crystal; space group; case; theory; remark; substitution energy [eV]
A15 Mo3Si; Pm-3n; W substituting for Mo, 1 in 24; PBEsol; -; 0.34
hexagonal WSi2; P6222; Mg substituting for W, 1 in 9; optPBE-vdW; -; 1.85
Ti3Al; I4/mmm, #139; Pb substitutional on Al (Pb_Al), substitution level 1/9; PET-OMat-S (machine-learned potential); -; 0.88
CoGa2; P21/m, #11; Al substitutional on Ga (Al_Ga) (11-fold site), substitution level 1/24; PET-OMAD-S (machine-learned potential); -; -0.31
A15 Nb3Si; Pm-3n, #223; Li substitutional on Nb (Li_Nb), substitution level 1/24; PBEsol; -; 0.92
AuCu3; P63/mmc; Co substituting for Cu, 1 in 18; r2SCAN+rVV10; doubtful: it includes the strain energy of another functional's geometry; 0.61
Co3Pd; P4/mmm, #123; Ir substitutional on Pd (Ir_Pd), substitution level 1/8; r2SCAN; doubtful: it includes the strain energy of another functional's geometry; 0.18
Sc3GaO; Pm-3m; S substituting for O, 1 in 7; r2SCAN; -; 4.04
Y5Al3C4; P4/mbm; P substituting for C (next to 1 Al), 1 in 16; r2SCAN-L; doubtful: it includes the strain energy of another functional's geometry; -0.67
Ag6GeSO8; I41/amd; Cd substituting for Ag (4-fold site), 1 in 12; r2SCAN; -; -1.13
ordered Ga0.75Al0.25Sb; Pm, #6; In substitutional on Al (In_Al), substitution level 1/4; PBEsol; -; 0.17
Ca2Pd4ZnGe3; P-4m2, #115; Ag substitutional on Pd (Ag_Pd) (site 1 of 3), substitution level 1/16; r2SCAN; -; 1.19
stannite Cu2HgSiTe4; I-42m, #121; Se substitutional on Te (Se_Te), substitution level 1/16; r2SCAN+SOC; doubtful: it includes the strain energy of another functional's geometry; -0.30
C15 NbCr2; Fd-3m; Au substituting for Nb, 1 in 8; MACE-MPA-0 (machine-learned potential); -; 0.61
SrPt2GaAl; I-4m2, #119; Au substitutional on Pt (Au_Pt), substitution level 1/10; r2SCAN+SOC; doubtful: it includes the strain energy of another functional's geometry; 0.67
BaSi2; P6/mmm, #191; Ni substitutional on Si (Ni_Si), substitution level 1/24; PBEsol; doubtful; -1.01